MoP (P6$_3$/mmc), +1.5% equibiaxial strain in (10$\bar{1}$0) by PET-MAD-S 1.6 (machine-learned potential) => energy relative to the unstrained cell 9.129 meV/atom, mean in-plane stress, positive in tension 6.722 GPa
Si$_2$CGe (P$\bar{4}$m2) by r2SCAN => calculated band gap 0.00 eV
PbTiN$_2$ (R$\bar{3}$m), constrained to the GeTiN$_2$ lattice by PBE (remark: doubtful) => density of states within about 0.2 eV of the Fermi level 0.114 states/eV per atom
Ga$_2$SeS (P6$_3$mc), -1% equibiaxial strain in (0001) by BLYP+D3(BJ) => mean electron mass 0.13 electron masses
Zr$_2$TaNbSi$_4$ (P2/m) by LDA => density of states within about 0.2 eV of the Fermi level 0.601 states/eV per atom
Sn$_4$S$_3$Te$_5$ (Pm) by vdW-DF-cx => volume 28.6 Å³ per atom
Li$_2$Ca$_2$SbAs (Pmm2), -1.2% uniaxial deformation along [100] by PBE => lattice constant a 4.142 Å, lattice constant b 4.447 Å, lattice constant c 7.707 Å, density 3.401 g/cm³, mean distance to the nearest neighbour 2.745 Å, shortest distance from Ca to its first shell of neighbours 3.165 Å
Ba2LaTaO6 (R-3) by PBEsol => energy of formation -3.17 eV per atom